Simulation summary

Formula & Space group & Functional & Lowest optical phonon at the zone centre (negative if imaginary) [cm⁻¹] & Mean electronic relative permittivity & Long-wavelength refractive index (mean over directions) & Birefringence (extraordinary less ordinary index) \\
\hline
Mg6PbO8 & Fm-3m & r²SCAN & 148.7 & 3.335 & 1.826 & 0.000 \\